Simulation summary

| formula | space group | functional | polycrystalline transverse sound velocity [km s⁻¹] | Debye temperature from elastic wave velocities [K] |
|---|---|---|---|---|
| Pt₃W₂ReHf₆ | Cmmm | PET-OMat-S (machine-learned potential) | 1.979 | 251.6 |
| Fe₄Ti₃ZrH₄ | Fmm2 | PET-OMat-S (machine-learned potential) | 3.123 | 484.5 |
| GaScMgSe₄ | P222 | DFT-r2SCAN | 1.773 | 196.7 |
| TiTa2Si5Ge | C2 | PET-MAD-S 1.6 (machine-learned potential) | 3.983 | 536.6 |
| CuAgAl12 | C2/m | PET-OMAD-S (machine-learned potential) | 3.153 | 418.5 |
| MoTaTi₂C₃ | P1̄ | PET-MAD-S 1.6 (machine-learned potential) | 3.680 | 534.9 |
| Ga₂AlMn₃Sc₆C₃ | C2/m | PET-OMat-S (machine-learned potential) | 4.215 | 560.5 |
| CrVNb₂ | C2 | DFT-PBEsol | 2.118 | 291.0 |
| Al₂Ga₂Ba₂Se₇S | Cm | DFT-PBEsol | 1.933 | 211.8 |
| KIBr | C2/m | MACE-MPA-0 (machine-learned potential) | 0.948 | 87.51 |
| Al₂ScY | P4/mmm | DFT-r2SCAN | 3.312 | 395.4 |
| Sc₈C₂N₂SeS₃ | C2/m | PET-OMAD-S (machine-learned potential) | 4.866 | 654.8 |
| HgZn₂CdSe₃Te | Cm | Stillinger-Weber (force field) | 2.057 | 229.1 |
| AgRhCaSrN | Pmmm | DFT-r2SCAN | 2.581 | 311.9 |
| Cu₃Pt₆W₂Mo | Cmmm | EAM (force field) | 1.637 | 225.3 |
| ordered Al₀.₇₅In₀.₂₅N | Amm2 | DFT-PBEsol | 4.277 | 619.0 |
| Nb₃TaLi₂Na₂Te₈ | Cm | PET-MAD-S 1.6 (machine-learned potential) | 2.206 | 251.7 |
| HgCdGeSiP₄ | I4̄ | DFT (LDA) | 2.830 | 340.5 |
| K2TeI3Br | Fmm2 | DFT-r2SCAN | 1.140 | 108.4 |
| Cr₂Cu₂Ba₂TeS₅ | Pm | SevenNet-0 (machine-learned potential) | 2.124 | 251.1 |
| CdTlAg₈Sc₁₀ | I4/mmm | PET-MAD-S 1.6 (machine-learned potential) | 2.283 | 277.8 |
| GaAlCuTi₆ | P6̄ | PET-MAD-S 1.6 (machine-learned potential) | 3.395 | 444.3 |
| CdHgZn6TeSe7 | Cm | MACE-MPA-0 (machine-learned potential) | 1.895 | 213.2 |
| PtNi₅Co₁₀ | Immm | EAM (force field) | 2.572 | 384.3 |